Compound, Case, Theory, Time at which the potential energy reaches its maximum [fs], Displacement of the primary knock-on atom from its lattice site at maximum potential energy [Å], Minimum B–B distance reached in the cell [Å], Minimum B–N distance reached in the cell [Å], Minimum N–N distance reached in the cell [Å]
BN, "N PKA, hexagonal BN structure, bonded to 3 B, 192-atom cell at 0 K, at r2SCAN+rVV10's lattice, kicked about 3° off [11-20], 33° from pointing at a bonded neighbour, on a line that passes 0.1 Å from the N atom 2.5 Å ahead, one trajectory after a recoil of 32.6 eV", r²SCAN molecular dynamics, 29.0, 2.32, 1.85, 1.03, 1.37